According to HSE, the (110) surface of Ca3SnSe4 (P4/mmm) (8.8 Å film) has an EA of 2.86 eV. At the r2SCAN+D3(BJ)-ATM+SOC level, thallium-site cadmium in CrVO4-type TlPO$_{4}$ (on 1 of 6 sublattice sites) (remark: doubtful: it includes the strain energy of another functional's geometry) shows a substitutional energy of 0.06 eV. According to GGA-PBEsol, a (010) film of AuSn4 (about 12 Å thick) has a vacuum work function of 4.07 eV. At the r2SCAN+D3(BJ) level, sulfur-site selenium in Ag1 Cu1 Hg1 S4 Si1 (I-4, tetragonal) (on 1 of 16 sublattice sites) (remark: doubtful: it includes the strain energy of another functional's geometry) shows a substitutional energy of 0.43 eV. At the HSE level, C substituting for O in scheelite-type LuVO4 (I41/a) (1 in 16) (remark: doubtful: differences from other cells or methods may come from unequal k-meshes, smearings or other settings) shows a highest spin moment of any atom of 0.920 Bohr magnetons. At the vdW-DF-cx level, the (100) surface of MgLa2Y (I-4m2) (7.4 Å film) (remark: doubtful: it includes the strain energy of another functional's geometry) shows a surface formation energy of 1.09 J/m². At the PET-MAD-S 1.6 (machine-learned potential) level, a neutral native platinum interstitial in Al4 La2 Ni1 Pt3 (P-4m2, tetragonal) (30-site supercell, all Δμ = 0 relative to the elemental phases) shows an E$_{form}$ of -0.94 eV. At the optB88-vdW level, a 2D slab of ordered PtS$_{0.75}$Se$_{1.25}$ (Cm, monoclinic) (1 monolayer) (remark: doubtful) shows an EA of 4.25 eV. At the GGA-PBEsol level, zirconium-site hafnium (14-fold site) in Al1 N1 Zr3 (Cmcm, orthorhombic) (on 1 of 18 sublattice sites) shows a mean density of states in a window of roughly ±0.4 eV centred on E$_{F}$ of 0.607 states/eV per atom. At the GGA-PBEsol level, nitrogen-site oxygen in N2 Te1 U2 (I4/mmm, tetragonal) (on 1 of 10 sublattice sites) shows a substitutional energy of -2.19 eV. According to LDA, the (0001) surface of VRu3 (P63/mmc) (8.4 Å film) has a mean density of states in a window of roughly ±0.2 eV centred on E$_{F}$ of 0.955 states/eV per atom. According to GGA-PBEsol, the (010) surface of Na6CdGe2 (C2/m) (5.2 Å film) has a vacuum work function of 2.40 eV. According to GGA-PBEsol, As1 S1 Sc3 Se1 (Imm2, orthorhombic) has an atomic volume of 18.8 A^3/atom. At the r²SCAN level, a neutral S vacancy (next to 5 Ca and 1 Sr) in SrCa4S5 (C2/m) (30-atom cell, from the pure elements) shows an E$_{form}$ of 5.41 eV. According to HSE, Cs4N6BrCl (Cmmm) has an atomic volume of 27.9 A^3/atom. At the GGA-PBEsol level, Ba1 Cd2 Cs2 Se4 (C2/m, monoclinic) shows a ΔH$_{f}$ of -1.17 eV atom⁻¹. At the GGA-PBEsol level, the (001) surface of Sr2Pb (Pnma) (20.2 Å film) shows a surface formation energy of 0.56 J/m². At the GGA-PBEsol level, Pt5Ni7 (C2/m) (remark: without LO-TO splitting) shows a maximum zone-center phonon frequency (no LO-TO splitting) of 257 cm^-1. At the PBEsol+DMFT level, a neutral vacant oxygen site (site 1 of 2) in Ca2 O3 V1 (Immm, orthorhombic) (36 atoms/cell) shows a largest persistent d-electron local moment in the paramagnet of 3.072 Bohr magnetons and a largest instantaneous d-electron local moment of 3.177 Bohr magnetons. According to MVS, Y2PtTe (R3m) has a mean density of states in a window of roughly ±0.2 eV centred on E$_{F}$ of 0.288 states/eV per atom and a Fermi velocity averaged over the Fermi surface of 3.583 10⁵ m/s. At the GGA-PBEsol level, P2 Sc1 Zr1 (R-3m, rhombohedral) (remark: without LO-TO splitting) shows a maximum zone-center phonon frequency (no LO-TO splitting) of 354 cm^-1. According to HSE, copper-site rhodium in Cu1 Pt7 (Fm-3m, cubic) (on 1 of 4 sublattice sites) (remark: doubtful) has a mean density of states in a window of roughly ±0.4 eV centred on E$_{F}$ of 0.981 states/eV per atom. According to GGA-PBEsol, the (11-20) Ca3 N2 surface (P-3m1, trigonal) (slab thickness = 11.5 Å) has a valence band maximum below the vacuum level of 2.89 eV. According to r²SCAN, a neutral silicon-on-germanium antisite defect (next to 3 Si and 1 Sn) in Ge3 Si2 Sn1 (P6$_{3}$mc, hexagonal) (36 atoms/cell) has an average outward displacement of the defect's nearest neighbors of -0.038 Å and a maximum change in position of a host atom of 0.041 Å. According to r²SCAN, Sc4SeS2 (R-3m) has a mean density of states in a window of roughly ±0.4 eV centred on E$_{F}$ of 0.602 states/eV per atom. According to GGA-PBEsol, Li3PS4 (Pmn21) has a computed largest eigenvalue gap in the neighborhood of the Fermi level of 2.677 eV and a computed HOMO-LUMO energy gap ΔE$_{HL}$ of 2.677 eV. At the HSE level, the (001) Li1 O3 Ru1 surface (Pnma, orthorhombic) (slab thickness = 7.5 Å) shows a valence band maximum below the vacuum level of 6.17 eV. According to HSE, the (001) Ba1 Ni1 Si1 surface (Cmce, orthorhombic) (slab thickness = 7.5 Å) (remark: doubtful: this k-mesh is coarse for a metal) has a vacuum work function of 3.92 eV. According to GGA-PBEsol, the (11-20) C1 Sc1 Te1 Y1 surface (P6$_{3}$mc, hexagonal) (slab thickness = 9.2 Å) has a surface formation energy of 1.14 J/m². At the PET-OMat-S (machine-learned potential) level, Ir1 La1 P1 Rh1 Sn1 (P4/nmm, tetragonal) shows a G$_{VRH}$ of 58.68 GPa, an E$_{VRH}$ of 154.3 GPa, a second-order elastic constant C$_{11}$ of 190.6 GPa, a second-order elastic constant C$_{12}$ of 116.5 GPa, a second-order elastic constant C$_{13}$ of 108.9 GPa and a second-order elastic constant C$_{33}$ of 197.9 GPa. According to LDA, selenium-site arsenic (site 2 of 3) in a sheet of I2 Pd1 Se6 (on 1 of 24 sublattice sites) has an EA of 5.11 eV. At the r2SCAN+rVV10 level, F2 Mn1 S6 (C2/m, monoclinic) (remark: not the ground state; doubtful) shows a hole effective mass (harmonic mean over directions) of 3.202 m0.